{"formula": "intermetallic CoCu6Al7", "sg": "P2/m", "xc": "r²SCAN", "mean Co-site bond distance (CN = 8) [Å]": 2.470}